Q: What does DFT (r2SCAN) give for a neutral Ti vacancy in ilmenite-type ZnTiO3 in R-3 (Ti-rich)?
A: The defect formation enthalpy ΔHf is 13.6 eV.

Q: What does DFT (r2SCAN) give for a neutral calcium vacancy (V_Ca) in Ca4GdO(BO3)3 in Cm (Wyck. 4b, frac. coords. 0.12 0.32 0.33, Ca-rich environment)?
A: The defect formation enthalpy ΔHf is 9.7 eV.

Task: estimate the DFT (r2SCAN) result for a neutral Mg vacancy in Mg2SnSiP4 in I-4 (site 2c at 0 0.5 0.25, Mg-rich).
Answer: defect formation enthalpy ΔHf 4.3 eV

Task: estimate the DFT (r2SCAN) result for a neutral cobalt vacancy (V_Co) in G-phase Zr6Co16Ge7 (32f position, fractional coordinates 0.12, 0.12, 0.12, cobalt-rich environment).
Answer: defect formation enthalpy ΔHf 1.1 eV

Q: What does DFT (r2SCAN) give for a neutral tungsten vacancy (V_W) in Ti3W in Fm-3m (μ_W at the W-rich limit)?
A: The defect formation enthalpy ΔHf is 1.9 eV.

Q: What does DFT (r2SCAN) give for a neutral barium vacancy (V_Ba) in BaPt4Ge12 in Im-3 (μ_Ba at the Ba-rich limit)?
A: The defect formation enthalpy ΔHf is 4.2 eV.

Q: What does DFT (r2SCAN) give for a neutral iridium vacancy (V_Ir) in D019 MoIr3 (μ_Ir at the Ir-rich limit)?
A: The defect formation enthalpy ΔHf is 2.4 eV.

Task: estimate the DFT (r2SCAN) result for a neutral potassium vacancy (V_K) in K6CuSi2O8 in P-1 (Wyckoff position 2i (0.35, 0.67, 0.33), K-rich limit).
Answer: defect formation enthalpy ΔHf 2.9 eV